First-principles data

Q: What does HSE06 at r²SCAN's lattice give for substitutional Ga on the Zr site paired with substitutional N on the O site in m-ZrO2 (charge +3, at a 3-fold site of O, C1 symmetry)?
A: The bond length N-O (the shortest at the defect) is 1.287 Å.